crystal  symmetry  theory  result
Cs3TaTe4  R3c  PBE  mean atomic volume 50.2 A^3/atom
ScWC2  P6_3/mmc  r²SCAN  ρ 9.48 g/cc; atomisation energy per atom 7.26 eV atom⁻¹; D(E_F) 0.74 per eV per atom
Mn2TiO6  P4_2/mnm  r²SCAN  current spin polarization along the optimal direction 0.0 %; maximal altermagnetic spin-splitting energy 0.00 eV; mean altermagnetic band splitting 0.000 eV; stabilization energy of the best altermagnetic state over the best non-altermagnetic state -8.9 meV per magnetic atom
NH4VHCl2  P2_1/m  r²SCAN  mean atomic volume 12.3 A^3/atom
Y2Pd3Si2  Pbam  r²SCAN  ρ 7.32 g/cc; formation energy ΔE_cp relative to the most competing phases 16 meV per atom; atomisation energy per atom 5.28 eV atom⁻¹; D(E_F) 0.29 per eV per atom
La3TlGe  P6_3/mmc  r²SCAN  mean atomic volume 31.1 A^3/atom
Rb2SnBr5Cl  I4mm  r2SCAN+rVV10  ΔE_f -1.47 eV atom⁻¹
TaCrSi  Pnma  r²SCAN  incompressibility 186 GPa
Hg3Au2S4  C2/c  r2SCAN+rVV10  ΔE_f -0.14 eV atom⁻¹
BaCO3 (barium carbonate)  P4_12_12  r²SCAN  calculated energy band gap 5.70 eV
Na2Pt2In  P4/mbm  r²SCAN  ΔE_f -0.36 eV atom⁻¹
Na2FeO3  C2  r2SCAN+U  largest local moment 3.95 Bohr magnetons; magnetization 0.00 T; ferromagnetic stabilization energy relative to the lowest competing magnetic order -1.5 meV per magnetic atom
LiSc2AlSn2  Immm  r²SCAN  ΔE_f -0.54 eV atom⁻¹
Li5AlSi2  P-6m2  PBE  ρ 1.48 g/cc; formation energy ΔE_cp relative to the most competing phases 96 meV per atom; atomisation energy per atom 2.75 eV atom⁻¹; D(E_F) 0.31 per eV per atom
SiB6 (silicon hexaboride)  R-3m  PBE  net spin moment 0.00 μB/atom
LiCu2TaSe4  Pma2  PBE  ΔE_f -0.63 eV atom⁻¹